Calculated properties

r2SCAN+rVV10 gives pristine a-InGaZnO$_4$ after adsorption of 6.9 H/nm² (lateral cell area of 1.16 nm²) (remark: a rebuilt layer, which a real surface needn't reach; from a provisional projection; one patch of a glass that a learned potential made) an avg. ICOHP (Ga–O back bonds, intact), before modification, surface Ga binding 1 added H of -5.53 eV and a final-state average ICOHP of the unbroken back bonds to O of surface Ga atoms having 1 added H neighbours of -5.55 eV. binary-encounter-Bethe (BEB) theory on Hartree-Fock orbitals with an ωB97M-V threshold gives gaseous SiI(NMe2)2 (name: bis(dimethylamido)iodosilicon) (remark: not checked against measurements) a Maxwellian-averaged ionization rate coefficient at an electron temperature of 2 eV of 1.2e-15 m³/s, a Maxwellian-averaged ionization rate coefficient at an electron temperature of 3 eV of 7.1e-15 m³/s, a Maxwellian-averaged ionization rate coefficient at an electron temperature of 5 eV of 3.8e-14 m³/s and a Maxwellian-averaged ionization rate coefficient at an electron temperature of 10 eV of 1.8e-13 m³/s. PBEsol predicts that the band of the symmetric N-H stretch of NH2 bonded to Hf and Si (one mode per cell) at the reacting site after the step N-H* + Hf(NMe2)4 → N-Hf(NMe2)3* + HNMe2 on β-Si$_3$N$_4$(0001) (NH$_2$: 6.0 nm⁻², NH: 6.0 nm⁻²) (lateral cell size 1.5 nm²) (remark: not checked against measurements; the product may have lower forms) has an infrared intensity per cell for polarization perpendicular to the surface of 0.0 km/mol. rev-vdW-DF2 predicts that an ordered monolayer of the phosphonic acid C11H25O3P (R-PO(OH)2 → RPO3H* + ½ H2, R = undecyl) on clean copper (100) surface (surface density 4.51 molecules per nm², 2 in each cell) has a no. of gauche bonds in tails of 0 per cell, a mean number of adsorbate–substrate bonds of 2.5 per molecule and an average O(molecule)–Cu(surface) bond distance of 2.06 Å. optB88-vdW//r2SCAN+rVV10 gives bis(ethylcyclopentadienyl)ruthenium adsorbed on a full inhibitor layer of butanethiol (bound by BuSH + OH* → C4H9S* + H2O; 3.0 per nm²), less one molecule per cell, on hydroxylated monoclinic ZrO2(-111), with 4.5 bridging OH per nm² (1.33 nm² cell) (remark: not checked against measurements; includes a rearrangement of the surface) an energy of molecular adsorption, with negative values meaning bound of -1.34 eV. optB88-vdW//r2SCAN+rVV10 predicts that the reaction Ta(NtBu)(NMe2)3 → C10H26N4Ta* + H* (by C-H scission; Ta(NtBu)(NMe2)3 = (tert-butylimido)tris(dimethylamido)tantalum) on pristine Mo(110) (lateral cell area: 1.12 nm²) (remark: r2SCAN+rVV10 missed its lab check on barriers; crowded by its periodic images) has an energy barrier with respect to the adsorbed state of 0.85 eV and an E$_{TS}$ − E(separated reactants) of -2.85 eV. HSE06 predicts that a V_O + NH complex near the a-Al$_2$O$_3$/a-InGaZnO$_4$ interface (z = 6.4 Å into amorphous InGaZnO$_4$, with z = 0 at interface 1) (remark: one site in one model; not checked against measurements) has a dissociation energy into the defect plus a free NH radical (positive if bound), charge +1 conserved of 2.26 eV and a dissociation energy into the defect plus a free NH radical (positive if bound), charge 0 conserved of 3.51 eV. r2SCAN-D4//PBE0-D3(BJ) predicts that the gas-phase reaction ScEt3 → ScHEt2 + C2H4 (remark: not checked against measurements; the saddle lies below the separated products) has a Δ‡H at 298 K (one step) of 74.8 kJ/mol. ωB97M-V/C-PCM//B3LYP-D4 predicts that the aqueous cleavage of the Ge-Si bond of Ge(OSiH3)3-SiH3 (a cluster model of SiGe under its native oxide) by HF (3 extra explicit H2O, [etchant] = 1 M, direct route, no adduct) (remark: this method missed its lab check; the change with temperature is unreliable; ωB97M-V's barriers for Ge and SiGe are far above those from measured etch rates) has a base-10 logarithm of the per-bond Eyring rate in s⁻¹ at 80 °C and an etchant concentration of 1 mol L⁻¹ of -18.2. HSE06-D3(BJ)//r2SCAN+rVV10 gives the reaction O-H* + Hf(NEtMe)4 → O-Hf(NEtMe)3* + HNEtMe (Hf(NEtMe)4 = tetrakis(ethylmethylamido)hafnium) at a full inhibitor layer of aniline (bound by aniline + OH* → C6H6N* + H2O; 4.2 per nm²), less one molecule per cell, on amorphous HfO$_2$ with 6.7 OH/nm² (lateral cell area: 1.19 nm²) (remark: not checked against measurements; a surface atom is drawn up, over an unknown barrier; one patch of a glass that a learned potential made) a ΔE$_r$ for forming the adsorbed products from the non-interacting reactants of -0.35 eV and a ΔE$_r$ for non-interacting reactants going to non-interacting products of 0.56 eV. ωB97X-D3(BJ) predicts that the transition state of the gas-phase protolysis TiCpCl3 + CH3OH → Ti(CH3O)CpCl2 + HCl (reaction path with 2S+1 = 1) has a breaking Ti–Cl bond length of 3.15 Å, a MBO of the breaking Ti–Cl bond of 0.32, a breaking H–O bond length of 1.14 Å, a MBO of the breaking H–O bond of 0.51, a length of the forming Ti–O bond of 1.97 Å and a Mayer bond order of the developing titanium–oxygen bond of 0.65. r2SCAN predicts that As$_{\mathrm{In}}$ in cubic InP (F$\bar{4}$3m) (defect charge of +2) has a 4-atom average of the P net atomic charge (Bader) at 2.4 Å from the defect center of -0.59 e and a 11-atom average of the In net atomic charge (Bader) at 4.2 Å from the defect center of 0.82 e. r2SCAN gives an In atom (with a share of the trapped electrons; neighbours O at 2.18, 2.19, 2.23 and 2.34 Å; nearest metal Ga at 2.60 Å; 2.74 Å from the defect) at interstitial H (charge -1; as a hydroxyl; nearest metals Ga at 2.4 Å, Ga at 2.4 Å, Ga at 2.5 Å, In at 2.7 Å and In at 2.9 Å) in amorphous indium gallium zinc oxide with an atomic ratio of In:Ga:Zn = 1:4:1 (remark: such values missed their lab check, which had only other elements; a learned potential made the glass; metals trap two of the electrons, and in HSE06 such forms are almost never as stable as charge +1; includes a lasting rearrangement of the glass) a C_Q (e²qQ/h) of ¹¹⁵In of -301 MHz and an EFG tensor asymmetry of 0.50. transition-state theory on PBEsol with r2SCAN+rVV10's prefactor predicts that an isolated Cu adatom on a pseudomorphic Ag monolayer on Ru(0001) (remark: not checked against measurements; the added element's arrangement is assumed; only a scale, as the barrier is under 3 kT) has a single-path hopping rate in the most favorable direction at 25 °C of 1.2e+11 s⁻¹, a single-path hopping rate in the most favorable direction at 100 °C of 2.1e+11 s⁻¹, a single-path hopping rate in the most favorable direction at 250 °C of 3.9e+11 s⁻¹ and a single-path hopping rate in the most favorable direction at 400 °C of 5.6e+11 s⁻¹. ωB97M-V//r2SCAN+rVV10 gives the reaction O-H* + SiPh(OMe)3 → O-SiPh(OMe)2* + MeOH (first ligand exchange) on hydroxylated α-Al$_2$O$_3$(0001) with 15.3 bridging OH/nm² (1.37 nm² slab cell) (remark: r2SCAN+rVV10 missed its lab check on barriers; a higher saddle may lie on the way) an activation energy with respect to the adsorbed reactant of 1.45 eV, a saddle-point energy relative to the separated reactants of 0.22 eV, a ΔE‡_rev (adsorbed products) of 1.60 eV and an overall energy barrier including desorption (largest rise from any state to a later one) of 1.45 eV. rev-vdW-DF2 gives an adatom of H on free-standing monolayer InSe (remark: the same atoms are lower as another defect; such values missed their lab check) a (1+/0) defect level above the top of the valence band of 1.27 eV, a donor ionization energy (1+/0) of 0.20 eV, a CTL (+1/0) w.r.t. vacuum of -4.89 eV, an acceptor ionization energy (0/1−) of 1.47 eV, a (0/1−) defect level below the bottom of the conduction band of 0.00 eV and a CTL (0/-1) w.r.t. vacuum of -4.69 eV.